Compound & Symmetry & Method & Result \\
\hline
LiPm2FeO6 & R-3 & r2SCAN+U & energy offset ΔE to the next same-spin valence band 0.19 eV \\
K4CuMg3F12 & Im-3m, No. 229 & r2SCAN & energy offset ΔE to the next same-spin valence band 0.88 eV; energy distance to the opposite-spin VBM 0.73 eV \\